r2SCAN with half a core hole gives an O atom (neighbours Ga at 1.83 Å (which has 4 O), Ga at 1.87 Å (5 O), In at 2.22 Å (5 O); 3.32 Å from the defect) at an O vacancy (charge 0; the missing O was bonded to 2 In and 1 Zn; nearest metals In at 1.8 Å, In at 1.9 Å, Zn at 2.0 Å, Ga at 3.0 Å and Zn at 3.4 Å) in amorphous phase of InGaZnO₄ (3 K/ps quench) (remark: such values missed their lab check; a learned potential made the glass) a shift of the onset of the O K-edge absorption (relative to the same atom without the defect) of -0.92 eV and a shift of the centroid of the O K-edge absorption (relative to the same atom without the defect) of 0.07 eV.